When Ba2LaTaO6 (No. 12) ((001) in-plane biaxial strain of -1%) is calculated with MN12-SX, the calculated minimum direct band gap is 5.303 eV. We ran DFT-HSE06 on Cd3ZnSe4 (Amm2) (+3.6% shear strain between [010] and [100]) and found that its calculated minimum direct band gap is 1.525 eV, its strain energy per atom is 1.235 meV per atom and its shear stress is 0.401 GPa. When TiSi3C4 (No. 115) is calculated with DFT (LDA), the calculated minimum direct band gap is 1.308 eV. We ran DFT-HSE06 on double perovskite Sr2AlTaO6 (No. 225) ((110) plane strained biaxially by +3%, remaining dimensions unchanged) and found that its calculated minimum direct band gap is 4.991 eV. We ran GLLB-SC on BaHfP2O8 (C2/m) (-1.5% uniaxial strain along [001]) and found that its calculated minimum direct band gap is 8.457 eV. We ran WC on CsZn2BO3Cl2 (R32) (-1.5% biaxial strain in the (0001) plane, other dimensions held) and found that its calculated minimum direct band gap is 4.298 eV. We ran DFT-HSE06 on Hf3Pt2SSe9 (No. 156) (+1% uniaxial deformation along [1-100], cell otherwise fixed) and found that its calculated minimum direct band gap is 1.621 eV. When PbO2 (C2/m) (+3% uniaxial strain along [010], other dimensions held) is calculated with DFT-HSE06 (remark: doubtful), the calculated minimum direct band gap is 0.842 eV.